Relaxed structures from a DFT study of a free-standing (101) film of 6 cation layers cut from tetragonal (P42/nmc) ZrO2; indexed on a 3.6 × 3.6 × 5.2 Å cell, 1×2 cell, bare, doped with 2 La for Zr and 1 O vacancy per 91 Å² cell

They can include metastable forms, forms that only their symmetry keeps from distorting, and reference structures, such as a clean host or a free molecule. Many lattices were held, and may come from another functional. Learned potentials proposed many of the starting structures, and made any amorphous part.

A film (2 La, 95 O and 46 Zr atoms), relaxed in r2SCAN+rVV10:
143
Lattice="7.1895 0 0 7.1895 12.6494 0 0 0 31.3" pbc="T T F"
O 6.643 0.125 7.01
O 7.684 6.277 7.272
O 3.515 0.449 7.53
O 5.421 3.759 7.533
O 8.776 10.326 7.533
O 9.264 3.674 7.691
O 10.853 6.638 7.704
O 12.444 10.045 7.772
Zr 5.53 1.456 7.999
Zr 10.5 11.065 8.19
Zr 6.975 11.177 8.222
Zr 7.282 4.58 8.299
Zr 8.93 7.432 8.401
Zr 2.097 1.712 8.509
Zr 3.796 4.633 8.46
Zr 5.133 7.928 8.569
O 7.271 2.331 8.672
O 7.176 8.352 9.013
O 10.527 8.877 8.956
O 8.728 12.353 9.126
O 3.861 2.522 9.196
O 5.618 5.829 9.152
O 12.771 12.546 9.248
O 8.982 5.652 9.296
O 10.784 11.092 10.195
O 6.839 10.662 10.315
O 7.221 4.351 10.508
O 1.864 1.839 10.607
O 3.673 4.713 10.662
O 5.15 7.947 10.656
O 9.185 7.75 10.783
O 5.451 1.727 11.026
Zr 7.33 8.829 11.131
Zr 10.721 9.19 11.189
Zr 9.039 12.173 11.158
Zr 5.541 5.587 11.288
Zr 12.603 12.191 11.271
Zr 8.885 5.552 11.371
Zr 3.682 2.573 11.477
Zr 7.232 2.477 11.567
O 7.195 6.651 11.748
O 7.302 0.282 11.808
O 8.938 10.187 11.782
O 3.521 0.395 11.882
O 12.141 10.379 12.177
O 8.996 3.7 12.334
O 5.542 3.824 12.369
O 6.975 8.973 13.149
O 5.016 6.204 13.201
O 10.722 8.621 13.249
O 9.255 6.04 13.356
O 7.218 2.283 13.582
O 3.695 2.39 13.56
O 12.618 12.465 13.584
O 8.99 12.368 13.77
Zr 12.522 10.008 14.152
La 7.111 6.847 14.269
La 8.95 10.015 14.283
Zr 7.18 0.428 14.518
Zr 3.625 0.461 14.481
Zr 5.399 3.526 14.478
Zr 9.059 3.606 14.461
Zr 10.761 6.894 14.458
O 7.209 4.51 14.853
O 3.647 4.569 14.968
O 6.907 10.941 15.101
O 10.973 10.982 15.052
O 5.263 8.223 15.245
O 1.897 1.786 15.34
O 9.032 7.903 15.343
O 5.426 1.693 15.371
O 10.92 6.631 16.517
O 3.597 0.342 16.558
O 7.307 0.344 16.566
O 7.031 6.662 16.646
O 5.435 3.935 16.722
O 8.992 3.981 16.717
O 8.972 10.248 16.801
O 12.536 10.118 17.099
Zr 1.837 1.578 17.448
Zr 3.625 4.787 17.431
Zr 7.207 4.788 17.43
Zr 5.357 7.935 17.415
Zr 8.922 7.892 17.399
Zr 7.138 11.048 17.425
Zr 10.761 11.084 17.414
Zr 5.444 1.602 17.472
O 3.648 2.52 17.97
O 7.228 2.503 17.985
O 7.216 8.801 18.031
O 10.673 8.718 18.063
O 9.002 6.031 18.274
O 9.071 12.368 18.336
O 12.652 12.384 18.292
O 5.279 5.987 18.368
O 3.474 4.586 19.53
O 7.196 4.624 19.486
O 7.228 10.936 19.509
O 10.87 10.915 19.508
O 1.836 1.899 19.734
O 5.444 1.852 19.743
O 5.371 8.193 19.739
O 8.914 8.083 19.851
Zr 3.646 2.698 20.343
Zr 10.72 8.998 20.312
Zr 7.231 2.733 20.402
Zr 5.284 5.835 20.4
Zr 8.901 5.864 20.405
Zr 7.156 9.044 20.386
Zr 9.101 12.148 20.394
Zr 12.684 12.167 20.401
O 3.687 0.429 20.952
O 7.313 0.428 20.979
O 7.053 6.706 21.038
O 10.721 6.741 20.993
O 5.342 3.951 21.236
O 9.056 10.267 21.228
O 8.838 3.983 21.331
O 12.714 10.304 21.304
O 3.512 2.555 22.381
O 10.874 8.882 22.38
O 7.031 2.506 22.453
O 7.335 8.836 22.455
O 9.131 12.403 22.638
O 12.696 12.52 22.641
O 5.246 6.053 22.711
O 8.889 6.203 22.673
Zr 7.41 0.598 23.21
Zr 6.978 6.919 23.223
Zr 3.77 0.687 23.255
Zr 5.24 3.741 23.344
Zr 10.63 7.034 23.264
Zr 9.142 10.062 23.333
Zr 8.862 3.742 23.378
Zr 12.712 10.067 23.355
O 7.304 11.055 23.941
O 3.442 4.674 23.985
O 7.086 4.714 23.963
O 10.935 11.04 23.953
O 1.646 1.844 24.171
O 5.537 8.189 24.173
O 5.072 1.939 24.281
O 9.309 8.292 24.29

A film (2 La, 95 O and 46 Zr atoms), relaxed in r2SCAN+rVV10:
143
Lattice="7.1895 0 0 7.1895 12.6494 0 0 0 31" pbc="T T F"
O 3.154 0.115 7.047
O 7.821 6.288 7.007
O 10.885 6.739 7.078
O 7.118 0.332 7.307
O 8.875 10.13 7.327
O 5.493 3.645 7.384
O 9.225 3.7 7.422
O 12.423 10.1 7.375
Zr 7.358 4.601 7.912
Zr 3.733 4.814 7.928
Zr 8.917 7.685 8.034
Zr 7.096 10.943 8.021
Zr 1.886 1.292 8.095
Zr 5.15 8.003 8.056
Zr 10.6 11.028 8.057
Zr 5.632 1.542 8.26
O 7.116 8.565 8.334
O 5.561 6.009 8.652
O 10.607 8.766 8.733
O 3.662 1.995 8.826
O 7.359 2.473 8.776
O 12.434 12.267 8.939
O 8.869 12.127 9.05
O 9.428 5.92 9.053
O 4.122 4.286 9.936
O 7.319 4.715 9.983
O 6.953 10.647 10.022
O 5.332 8.108 10.22
O 10.729 10.823 10.181
O 8.84 8.025 10.387
O 1.782 1.577 10.52
O 5.592 1.736 10.472
Zr 5.392 5.793 10.682
Zr 3.6 2.491 10.897
Zr 7.322 2.831 10.941
Zr 10.694 8.921 11.008
Zr 12.597 11.998 10.993
Zr 8.912 5.909 11.062
Zr 7.089 8.915 11.138
Zr 9.056 12.048 11.12
O 10.876 6.636 11.517
O 9.197 3.883 11.566
O 7.022 6.722 11.618
O 3.663 0.302 11.659
O 7.193 12.607 11.769
O 8.885 10.12 11.889
O 12.445 10.114 11.936
O 5.893 4.145 11.958
O 7.301 2.322 13.034
O 3.885 2.425 13.071
O 10.622 8.755 13.111
O 9.014 6.008 13.226
O 7.068 8.878 13.175
O 9.076 12.222 13.413
O 12.594 12.217 13.493
Zr 5.627 3.506 13.895
Zr 7.242 0.437 14.009
Zr 3.651 0.472 14.046
La 9.24 3.731 13.981
O 4.531 5.252 14.004
Zr 12.581 10.029 14.042
La 6.944 6.73 14.104
Zr 10.586 6.966 14.133
Zr 8.971 9.999 14.056
O 10.789 10.844 14.661
O 7.175 10.884 14.674
O 7.174 4.451 14.83
O 1.94 1.601 14.924
O 5.545 1.721 14.933
O 5.116 8.06 15.007
O 8.909 8.123 15.008
O 10.297 6.298 16.049
O 3.757 0.32 16.134
O 7.284 0.32 16.146
O 9.008 10.355 16.355
O 9.103 3.784 16.488
O 5.298 3.87 16.526
O 7.024 6.6 16.477
O 12.594 10.191 16.452
Zr 1.842 1.566 16.972
Zr 5.442 1.574 17.022
Zr 7.247 4.597 17.048
Zr 7.206 11.089 17.02
Zr 10.791 11.09 17.002
Zr 8.93 7.722 17.11
Zr 5.458 7.982 17.159
Zr 3.593 4.703 17.327
O 7.252 2.44 17.603
O 10.697 8.683 17.584
O 7.25 8.867 17.596
O 3.639 2.372 17.763
O 12.679 12.346 17.924
O 9.134 12.387 17.95
O 8.902 5.868 18.084
O 4.953 6.151 18.065
O 6.899 4.541 19.114
O 10.902 10.873 19.104
O 7.278 10.953 19.115
O 5.415 8.345 19.339
O 5.496 1.746 19.431
O 3.467 4.499 19.372
O 8.913 8.082 19.397
O 1.804 1.845 19.532
Zr 10.711 8.987 19.899
Zr 3.689 2.529 20.033
Zr 9.086 12.168 20.006
Zr 12.716 12.169 19.995
Zr 7.209 2.699 20.129
Zr 5.274 5.702 20.098
Zr 7.203 9.092 20.071
Zr 8.918 5.871 20.172
O 3.711 0.357 20.617
O 10.728 6.793 20.618
O 7.309 0.353 20.696
O 7.023 6.707 20.676
O 9.045 10.256 20.837
O 5.308 3.823 20.977
O 12.819 10.344 20.983
O 8.646 4.057 21.059
O 10.887 8.955 21.969
O 3.384 2.488 22.066
O 7.386 8.815 22.138
O 7.037 2.435 22.18
O 5.203 5.983 22.314
O 9.146 12.351 22.311
O 8.903 6.314 22.365
O 12.697 12.492 22.377
Zr 6.941 6.861 22.843
Zr 7.423 0.532 22.907
Zr 10.683 7.154 22.915
Zr 3.766 0.627 22.971
Zr 9.154 10.087 22.967
Zr 12.721 10.106 22.997
Zr 8.824 3.648 23.092
Zr 5.174 3.71 23.063
O 7.053 4.715 23.625
O 7.314 11.026 23.634
O 10.954 11.045 23.641
O 3.397 4.594 23.675
O 5.473 8.136 23.745
O 1.606 1.774 23.923
O 4.992 1.928 23.993
O 9.458 8.391 23.993

A film (2 La, 95 O and 46 Zr atoms), relaxed in r2SCAN+rVV10:
143
Lattice="7.1895 0 0 7.1895 12.6494 0 0 0 30.9" pbc="T T F"
O 3.145 0.145 6.988
O 7.641 6.362 7.001
O 7.071 0.338 7.209
O 10.8 6.622 7.292
O 8.758 10.174 7.301
O 5.45 3.675 7.359
O 9.13 3.688 7.351
O 12.442 10.011 7.404
Zr 3.684 4.642 7.926
Zr 1.889 1.39 8.041
Zr 7.323 4.668 8.037
Zr 7.035 11.042 7.951
Zr 10.537 11.048 7.991
Zr 5.593 1.557 8.15
Zr 8.83 7.587 8.125
Zr 5.096 7.94 8.166
O 3.653 2.14 8.702
O 7.306 2.454 8.717
O 7.078 8.496 8.685
O 10.516 8.792 8.659
O 5.602 5.946 8.802
O 12.366 12.276 8.837
O 8.886 12.195 8.976
O 8.975 5.773 9.062
O 3.837 4.367 9.895
O 6.983 10.803 9.982
O 10.715 10.86 10.132
O 7.151 4.489 10.221
O 5.519 1.686 10.329
O 5.157 8.055 10.286
O 1.799 1.658 10.382
O 8.887 7.947 10.455
Zr 5.326 5.645 10.818
Zr 3.649 2.547 10.917
Zr 7.048 8.923 10.928
Zr 10.601 9.002 10.949
Zr 12.574 12.054 10.915
Zr 7.268 2.575 11.013
Zr 9.013 12.122 11.033
Zr 8.77 5.754 11.141
O 3.624 0.333 11.541
O 10.726 6.399 11.572
O 6.972 6.708 11.586
O 7.179 0.302 11.653
O 5.281 3.778 11.848
O 9.135 3.771 11.752
O 8.802 10.201 11.779
O 12.576 10.161 11.823
O 7.157 8.799 13.035
O 10.667 8.912 12.985
O 3.59 2.336 13.108
O 7.216 2.547 13.187
O 8.997 12.272 13.344
O 12.565 12.256 13.325
O 8.631 5.671 13.396
O 5.755 5.551 13.736
Zr 5.279 3.525 13.928
Zr 9.079 3.516 13.9
Zr 8.955 10.011 13.931
Zr 12.558 10.037 13.907
Zr 7.162 0.441 13.999
La 10.788 6.781 13.959
Zr 7.146 6.987 14.027
Zr 3.601 0.422 14.075
O 3.568 4.422 14.543
O 7.149 10.911 14.547
O 10.77 10.876 14.576
O 5.45 8.175 14.845
O 5.392 1.622 14.855
O 1.87 1.67 14.899
O 8.841 8.139 14.868
O 8.567 4.013 15.912
O 3.628 0.277 16.123
O 7.227 0.317 16.088
O 5.632 3.807 16.13
O 7.125 6.595 16.063
O 10.752 6.909 16.259
O 8.97 10.278 16.309
O 12.543 10.232 16.383
Zr 1.783 1.483 16.994
Zr 5.468 1.571 16.972
La 3.515 4.725 16.97
Zr 8.963 7.92 16.998
Zr 5.313 7.952 17.012
Zr 7.155 11.036 17.008
Zr 10.756 11.061 17.015
Zr 7.121 4.811 17.116
O 7.168 8.82 17.513
O 3.597 2.383 17.562
O 7.256 2.408 17.673
O 10.703 8.913 17.652
O 5.418 6.034 17.946
O 8.82 6.037 17.944
O 9.006 12.326 17.903
O 12.673 12.363 17.882
O 7.214 10.903 19.076
O 10.86 10.987 19.115
O 7.118 4.551 19.161
O 3.477 4.585 19.334
O 8.925 8.164 19.349
O 5.357 8.256 19.283
O 1.851 1.814 19.432
O 5.417 1.811 19.364
Zr 10.723 9.043 19.916
Zr 3.649 2.645 20.004
Zr 7.216 2.671 20.047
Zr 5.266 5.768 20.034
Zr 7.153 9.032 19.984
Zr 9.099 12.18 20.011
Zr 12.675 12.173 19.977
Zr 8.905 5.834 20.064
O 3.701 0.395 20.64
O 7.283 0.383 20.606
O 7.041 6.737 20.611
O 10.715 6.816 20.561
O 9.043 10.286 20.835
O 5.365 3.889 20.904
O 12.704 10.305 20.899
O 8.759 3.973 20.987
O 3.467 2.531 22.034
O 10.862 8.924 21.985
O 7.035 2.45 22.111
O 7.329 8.84 22.054
O 5.227 6.039 22.259
O 8.891 6.241 22.259
O 9.111 12.402 22.267
O 12.702 12.462 22.312
Zr 6.959 6.907 22.798
Zr 3.773 0.636 22.901
Zr 7.396 0.575 22.873
Zr 10.64 7.081 22.856
Zr 9.122 10.071 22.941
Zr 12.699 10.086 22.945
Zr 5.22 3.719 22.989
Zr 8.851 3.693 23.023
O 3.433 4.661 23.6
O 7.068 4.722 23.563
O 7.301 11.02 23.585
O 10.917 11.047 23.582
O 5.497 8.161 23.734
O 1.622 1.822 23.854
O 5.064 1.911 23.912
O 9.322 8.304 23.898

A film (2 La, 95 O and 46 Zr atoms), relaxed in r2SCAN+rVV10:
143
Lattice="7.1895 0 0 7.1895 12.6494 0 0 0 31.2" pbc="T T F"
O 3.219 0.124 7.018
O 3.956 6.509 7.254
O 7.155 0.411 7.451
O 9.136 3.766 7.5
O 7.257 6.726 7.515
O 12.547 10.201 7.478
O 8.875 10.079 7.593
O 5.519 3.64 7.69
Zr 1.968 1.355 7.996
Zr 10.717 11.051 8.105
Zr 3.714 4.755 8.209
Zr 7.056 11.08 8.246
Zr 7.397 4.7 8.252
Zr 5.331 7.675 8.311
Zr 8.798 7.974 8.376
Zr 5.703 1.618 8.478
O 10.753 8.661 8.822
O 3.63 2.049 9.001
O 7.46 2.491 8.99
O 9.162 5.928 9.049
O 7.072 8.921 8.966
O 12.421 12.249 8.988
O 5.427 5.824 9.146
O 9.056 12.301 9.083
O 3.655 4.373 10.284
O 7.294 4.64 10.283
O 10.735 10.825 10.267
O 7.192 11.148 10.405
O 5.395 7.924 10.498
O 8.895 8.036 10.469
O 5.676 1.549 10.632
O 1.671 1.515 10.981
Zr 12.469 11.943 11.073
Zr 9.118 11.993 11.134
Zr 3.515 2.514 11.188
Zr 7.273 2.782 11.227
Zr 5.397 5.733 11.237
Zr 8.986 5.78 11.179
Zr 10.777 8.82 11.171
Zr 7.114 8.892 11.218
O 10.768 6.653 11.601
O 3.67 0.322 11.703
O 7.202 6.674 11.792
O 12.518 10.017 11.83
O 8.997 3.892 12.04
O 9.011 10.055 11.985
O 5.542 3.839 12.052
O 7.273 2.294 13.242
O 3.623 2.608 13.241
O 8.717 12.307 13.192
O 12.981 12.324 13.16
O 10.707 8.635 13.265
O 7.227 8.712 13.285
O 5.335 6.026 13.467
O 9.039 6.011 13.546
Zr 8.94 9.913 14.081
La 3.629 0.485 14.192
Zr 5.397 3.651 14.181
Zr 9.032 3.691 14.212
Zr 7.186 6.769 14.249
Zr 7.255 0.539 14.34
Zr 10.784 6.81 14.323
La 12.592 9.991 14.254
O 7.191 4.576 14.549
O 3.645 4.578 14.822
O 10.497 10.848 14.982
O 7.432 10.934 15.045
O 1.787 1.778 15.141
O 5.501 1.794 15.109
O 8.941 8.149 15.145
O 5.4 7.869 15.202
O 7.303 6.559 16.296
O 7.188 0.386 16.401
O 10.645 6.648 16.364
O 5.464 3.959 16.53
O 8.964 4.019 16.466
O 3.711 0.33 16.572
O 12.567 10.226 16.735
O 8.955 10.074 17.028
Zr 3.622 4.733 17.229
Zr 1.862 1.579 17.262
Zr 5.427 1.599 17.278
Zr 7.213 4.758 17.308
Zr 5.336 7.873 17.264
Zr 8.954 7.906 17.258
Zr 10.721 11.044 17.282
Zr 7.2 11.127 17.285
O 3.604 2.592 17.671
O 7.284 2.527 17.83
O 7.097 8.626 17.93
O 10.801 8.7 17.929
O 5.36 6.004 18.104
O 8.964 12.366 18.139
O 8.93 5.988 18.2
O 12.789 12.4 18.219
O 3.61 4.595 19.32
O 10.842 10.939 19.345
O 7.079 4.599 19.38
O 7.292 10.855 19.405
O 5.399 1.998 19.498
O 1.906 1.836 19.554
O 5.321 8.041 19.714
O 8.963 8.157 19.661
Zr 7.271 2.666 20.141
Zr 5.293 5.844 20.248
Zr 8.887 5.834 20.242
Zr 7.117 8.946 20.171
Zr 12.717 12.086 20.24
Zr 3.631 2.745 20.297
Zr 10.752 9.028 20.251
Zr 9.089 12.172 20.258
O 7.269 0.462 20.728
O 3.76 0.422 20.834
O 7.12 6.703 20.865
O 10.657 6.674 20.902
O 8.954 3.935 21.065
O 12.633 10.214 21.079
O 5.229 3.984 21.209
O 9.188 10.329 21.185
O 7.136 2.565 22.195
O 7.309 8.869 22.235
O 3.424 2.493 22.341
O 10.934 8.799 22.326
O 5.293 6.186 22.549
O 12.772 12.347 22.47
O 9.09 12.593 22.471
O 8.847 6.02 22.565
Zr 3.851 0.544 23.027
Zr 7.349 0.745 23.126
Zr 10.575 6.892 23.085
Zr 7.041 7.005 23.126
Zr 5.269 3.745 23.235
Zr 8.834 3.741 23.189
Zr 9.124 10.029 23.223
Zr 12.772 10.044 23.187
O 3.498 4.697 23.835
O 7.032 4.676 23.841
O 7.368 11.002 23.82
O 10.906 11.062 23.772
O 5.303 1.798 23.972
O 9.133 8.154 24.042
O 1.402 1.985 24.182
O 5.748 8.283 24.152

A film (2 La, 95 O and 46 Zr atoms), relaxed in r2SCAN+rVV10:
143
Lattice="7.1895 0 0 7.1895 12.6494 0 0 0 30.9" pbc="T T F"
O 6.866 0.148 7
O 3.976 6.474 6.982
O 3.432 0.255 7.074
O 7.367 6.598 7.125
O 5.569 3.728 7.299
O 9.155 3.732 7.31
O 12.438 10.059 7.334
O 8.886 10.023 7.364
Zr 3.789 4.693 7.933
Zr 7.356 4.677 7.92
Zr 10.668 11.046 7.914
Zr 5.612 1.444 8.015
Zr 2.045 1.529 8.049
Zr 5.254 7.712 8.027
Zr 7.034 11.021 7.963
Zr 8.776 7.859 8.082
O 3.774 2.348 8.625
O 7.347 2.287 8.557
O 10.71 8.517 8.67
O 7.045 8.688 8.664
O 9.179 5.925 8.812
O 8.835 12.304 8.831
O 5.531 5.862 8.897
O 12.48 12.214 8.899
O 10.576 10.768 9.943
O 3.71 4.487 10.034
O 7.373 4.451 9.965
O 7.154 10.827 10.048
O 5.558 1.726 10.27
O 1.93 1.776 10.29
O 8.878 8.012 10.287
O 5.324 7.936 10.366
Zr 3.767 2.597 10.864
Zr 7.336 2.611 10.924
Zr 8.993 5.75 10.854
Zr 7.081 8.925 10.905
Zr 10.707 8.908 10.876
Zr 9.046 12.069 10.894
Zr 12.664 12.083 10.944
Zr 5.391 5.754 10.963
O 3.671 0.325 11.42
O 7.251 0.292 11.544
O 7.224 6.53 11.557
O 10.754 6.563 11.602
O 12.431 10.14 11.622
O 8.947 10.157 11.744
O 5.531 3.812 11.773
O 9.048 3.946 11.86
O 7.358 2.412 13.01
O 3.67 2.473 12.961
O 7.163 8.692 12.988
O 10.569 8.652 13.086
O 9.129 12.34 13.215
O 5.429 5.938 13.251
O 12.564 12.369 13.282
O 8.999 6.039 13.571
Zr 5.453 3.677 13.844
Zr 8.89 9.961 13.794
Zr 7.254 0.517 13.91
Zr 3.625 0.675 13.877
Zr 9.003 3.738 13.926
Zr 10.883 6.743 13.946
Zr 7.184 6.845 14.032
La 12.433 9.995 13.981
O 7.18 4.514 14.518
O 7.31 11.044 14.477
O 3.694 4.534 14.555
O 5.481 1.856 14.75
O 1.972 1.8 14.804
O 5.344 7.82 14.936
O 8.534 8.459 15.15
O 10.238 10.708 15.121
O 3.889 0.352 15.955
O 7.26 0.533 15.986
O 7.294 6.501 16.085
O 10.559 6.664 16.076
O 8.994 3.91 16.263
O 5.438 3.837 16.4
O 12.54 10.06 16.407
Zr 1.841 1.611 16.877
Zr 5.451 1.639 16.874
La 7.391 11.005 16.887
Zr 3.626 4.698 16.95
Zr 7.212 4.696 16.986
Zr 5.118 7.961 16.987
Zr 10.996 11.213 17.04
Zr 8.854 7.691 17.052
O 3.606 2.467 17.444
O 10.48 8.952 17.442
O 7.313 2.478 17.592
O 7.081 8.608 17.673
O 5.26 6.037 17.788
O 9.216 12.332 17.763
O 12.665 12.341 17.86
O 8.939 5.861 17.952
O 3.636 4.515 19.016
O 7.011 4.586 19.089
O 10.873 10.909 19.11
O 5.42 1.925 19.229
O 1.891 1.742 19.32
O 5.163 8.109 19.274
O 7.375 10.867 19.261
O 8.917 8.112 19.398
Zr 7.269 2.63 19.846
Zr 5.211 5.79 19.904
Zr 7.01 8.908 19.864
Zr 3.643 2.673 19.975
Zr 8.773 5.805 20.011
Zr 10.668 9.04 20.049
Zr 12.718 12.065 19.96
Zr 9.087 12.178 19.985
O 7.247 0.454 20.469
O 6.994 6.737 20.523
O 3.784 0.398 20.566
O 10.607 6.617 20.619
O 8.92 3.904 20.757
O 12.614 10.172 20.807
O 5.194 3.977 20.924
O 9.264 10.35 20.983
O 7.103 2.555 21.914
O 7.31 8.856 21.933
O 3.406 2.473 22.045
O 10.935 8.742 22.083
O 8.749 6 22.227
O 12.763 12.298 22.198
O 9.081 12.622 22.164
O 5.251 6.172 22.322
Zr 3.838 0.536 22.739
Zr 7.327 0.726 22.828
Zr 10.505 6.812 22.793
Zr 5.235 3.737 22.94
Zr 8.778 3.696 22.897
Zr 6.987 7.024 22.868
Zr 12.775 10.055 22.915
Zr 9.122 9.987 22.982
O 3.427 4.688 23.532
O 7.382 10.995 23.544
O 10.889 11.039 23.507
O 6.998 4.637 23.574
O 5.283 1.779 23.678
O 9.094 8.084 23.765
O 1.378 1.96 23.901
O 5.805 8.324 23.918

A film (2 La, 95 O and 46 Zr atoms), relaxed in r2SCAN+rVV10:
143
Lattice="7.1895 0 0 7.1895 12.6494 0 0 0 31.3" pbc="T T F"
O 4.064 6.391 7.015
O 6.758 0.113 7.213
O 7.253 6.716 7.306
O 3.5 0.334 7.41
O 9.066 3.702 7.52
O 5.593 3.807 7.516
O 12.383 10.079 7.482
O 8.842 10.018 7.6
Zr 7.346 4.756 8.044
Zr 5.219 7.695 8.011
Zr 3.802 4.718 8.146
Zr 6.97 11.034 8.209
Zr 10.652 11.052 8.154
Zr 5.497 1.364 8.279
Zr 2.018 1.59 8.348
Zr 8.692 7.966 8.315
O 3.763 2.509 8.831
O 10.719 8.443 8.844
O 7.26 2.145 8.892
O 9.172 5.993 8.873
O 6.906 8.711 8.933
O 8.818 12.285 9.035
O 5.416 5.989 9.157
O 12.453 12.154 9.156
O 7.438 4.442 10.035
O 10.558 10.726 10.156
O 3.606 4.614 10.277
O 7.126 10.841 10.316
O 1.969 1.777 10.489
O 8.823 8.048 10.452
O 5.403 1.657 10.557
Zr 8.908 5.726 10.919
O 5.243 7.96 10.891
Zr 7.256 2.605 11.09
Zr 3.704 2.712 11.131
Zr 9 12.038 11.122
Zr 7.035 8.946 11.164
Zr 10.632 8.929 11.152
Zr 12.653 12.131 11.236
Zr 5.216 5.871 11.255
O 7.267 0.392 11.662
O 3.588 0.169 11.809
O 5.554 3.878 11.779
O 7.245 6.537 11.839
O 8.997 3.928 12.014
O 10.473 6.568 11.992
O 8.938 10.143 12.019
O 12.449 10.208 11.988
O 3.609 2.414 13.189
O 7.113 8.831 13.222
O 7.304 2.365 13.271
O 10.702 8.801 13.271
O 5.311 6.101 13.438
O 12.684 12.305 13.446
O 8.925 12.218 13.527
Zr 9.027 3.555 14.084
La 5.48 3.731 14.143
Zr 8.973 10.047 14.122
Zr 12.561 10.05 14.083
Zr 3.612 0.451 14.165
Zr 7.217 0.487 14.194
Zr 7.043 6.965 14.19
Zr 10.846 6.997 14.249
O 7.616 4.988 14.251
O 3.303 4.882 14.605
O 10.798 10.952 14.566
O 7.141 10.849 14.804
O 8.877 7.919 14.917
O 1.938 1.679 14.993
O 5.364 8.145 14.974
O 5.368 1.538 15.119
O 6.88 6.56 16.227
O 3.495 0.23 16.263
O 7.328 0.327 16.261
O 10.812 6.943 16.308
O 8.7 3.692 16.439
O 9.054 10.264 16.396
O 12.473 10.227 16.517
O 5.62 3.728 16.587
Zr 1.826 1.504 17.087
Zr 8.999 7.961 17.139
Zr 7.152 11.008 17.126
Zr 5.523 1.578 17.182
La 3.521 4.742 17.18
Zr 5.344 7.969 17.239
Zr 7.185 4.825 17.302
Zr 10.755 11.104 17.27
O 7.202 8.86 17.389
O 3.626 2.302 17.873
O 10.66 8.891 17.853
O 7.299 2.208 18.042
O 8.831 6.083 18.016
O 12.644 12.305 17.985
O 5.391 6.066 18.176
O 9.03 12.326 18.181
O 7.138 10.845 19.214
O 7.173 4.547 19.314
O 5.424 8.498 19.366
O 10.895 10.989 19.362
O 8.798 8.196 19.47
O 5.483 1.657 19.618
O 3.392 4.487 19.556
O 1.875 1.731 19.942
Zr 10.662 8.966 20.115
Zr 12.713 12.12 20.061
Zr 3.731 2.557 20.156
Zr 5.244 5.703 20.207
Zr 8.9 5.879 20.24
Zr 7.239 2.661 20.289
O 10.747 6.844 20.277
Zr 7.146 9.075 20.321
Zr 9.185 12.184 20.28
O 6.962 6.771 20.779
O 7.262 0.198 20.981
O 3.821 0.357 20.981
O 5.411 3.81 21.031
O 9.024 10.247 21.036
O 8.604 4.062 21.267
O 12.727 10.394 21.264
O 3.462 2.644 22.211
O 10.76 8.712 22.152
O 8.961 6.435 22.299
O 6.999 2.393 22.411
O 5.114 5.995 22.363
O 7.316 8.819 22.359
O 9.217 12.291 22.565
Zr 6.9 6.852 22.936
Zr 7.44 0.465 23.105
O 12.675 12.477 23.079
Zr 3.713 0.813 23.182
Zr 8.835 3.682 23.228
Zr 5.182 3.787 23.163
Zr 9.187 9.995 23.185
Zr 12.75 10.114 23.271
Zr 10.626 7.057 23.384
O 7.077 4.803 23.722
O 3.334 4.792 23.838
O 10.923 10.738 23.926
O 7.392 10.959 23.864
O 1.748 1.768 24.019
O 5.437 8.023 23.953
O 4.849 2.194 24.246
O 9.325 8.247 24.285
